LDA gives CrB-type zirconium monosilicide (-1.2% uniaxial strain parallel to [010]) a theoretical band gap of 0.0 eV. Experiment gives unstrained ZrSi (phase not stated) a band gap of 0 eV (metallic, no gap).
mBEEF predicts that Cd₄ZnS₄Te [I4̄] has a volume of 26 Å³ per atom.
r2SCAN gives Sc8Zr2ZnHg [I4/mmm] (+1% uniaxial strain along [110]) a density of states within about 0.4 eV of the Fermi level of 1.282 states/eV per atom, an energy relative to the unstrained cell of 0.416 meV/atom and a uniaxial stress, positive in tension of 0.653 GPa.
HSE06 predicts that NbMg₂N₃ [C2/c] has a volume of 12 Å³ per atom.
r2SCAN predicts that CuBeAs [R3̄m] has an energy of formation of 0.0 eV per atom.
PBEsol predicts that AgTi₄SiN₂ [P6̄m2] has an elastic constant C33 of 306.6 GPa, an elastic constant C44 of 74.42 GPa, a Poisson's ratio (Hill average) of 0.289, a longitudinal speed of sound in a polycrystal of 7.022 km/s, a transverse speed of sound in a polycrystal of 3.823 km/s and an elastic Debye temperature of 545.5 K.
PBEsol gives Cd3ZnO4 [P-43m] (remark: without LO-TO splitting) a top optical phonon of 493 cm⁻¹.
DD-r2SCANH gives zinc aluminum telluride [P4̄2m] a theoretical smallest direct gap of 2.639 eV.
LDA predicts that In₅PdZr [P4/mmm] has a density of states within about 0.2 eV of the Fermi level of 0.410 states/eV per atom.
r2SCAN gives Pt₂TaMg [Pmm2] a resistivity at 300 K of 26 μΩ cm.
EAM (force field) gives PtTa₅ [Cmmm] (remark: without LO-TO splitting) a top optical phonon of 162 cm⁻¹.
PBEsol gives Sc2Mn3Sn [C2/m] a density of states within about 0.4 eV of the Fermi level of 1.223 states/eV per atom, a spin polarisation near the Fermi level of -63.49 %, a highest zone-centre vibration of the computed cell of 263.1 cm⁻¹ and a largest spin moment on one atom of 1.974 μB.
HSE06 predicts that Al₂Cd₂CaSe₆ [P1] has a theoretical band gap of 2.6 eV.
r2SCAN predicts that RhFeF₆ [R3̄] has a net moment of 0.6 μB per atom.
PBEsol predicts that Ni2CuSb [Fm-3m] has a lowest optical phonon at the zone centre (negative if imaginary) of 155.3 cm⁻¹.
PET-MAD-S 1.6 (machine-learned potential) predicts that AuCu₃Ag₄Sb₄ [I4̄2m] has a volume of 20 Å³ per atom.
WC gives PtNiGa [P63/mmc] (remark: doubtful: the average over energy may be far from the value at the Fermi level itself, and can even change the other way) a density of states within about 0.2 eV of the Fermi level of 0.403 states/eV per atom.
MACE-MPA-0 (machine-learned potential) predicts that B7N5P2 [I-4m2] (remark: doubtful: it relaxed to a cell whose proportions differ from the given one's by over 8%) has a volume of 7 Å³ per atom.
r2SCAN+D3(BJ) predicts that SiGeS₂Se₂ [P2₁] has a density of 3.481 g/cm³, a mean distance to the nearest neighbour of 2.200 Å, a lattice constant a of 6.252 Å, a lattice constant b of 7.761 Å, a lattice constant c of 6.676 Å and a β of the conventional cell of 108.1 °.
vdW-DF3-opt2 predicts that ScYLa₂O₆ [P6̄m2] has a transverse speed of sound in a polycrystal of 2.864 km/s and an elastic Debye temperature of 355.8 K.
PET-OMat-S (machine-learned potential) gives ordered HgS₀.₅Se₀.₅ [I4̄2d] a shear modulus (Hill average) of 15.57 GPa, a Young's modulus (Hill average) of 41.82 GPa, an elastic constant C11 of 55.36 GPa, an elastic constant C12 of 38.73 GPa, an elastic constant C13 of 38.75 GPa and an elastic constant C33 of 55.74 GPa.
r2SCAN predicts that Fe₅Hf [F4̄3m] (pressurized to 7.5 GPa) has a volume of 13 Å³ per atom.
HSE06 gives rhombohedral perovskite potassium metaniobate ((112̄0) plane strained biaxially by +2%) a theoretical smallest direct gap of 4.714 eV.
MACE-MPA-0 (machine-learned potential) gives Ti2VAlC2 [P3m1] a lowest optical phonon at the zone centre (negative if imaginary) of 72.13 cm⁻¹.